Computed values

We ran PBE on trigonal MgO₂Zn in P3m1 and found that its ΔE relative to the Cm ordered structure (56% unlike pairs) is 0.744 meV per atom.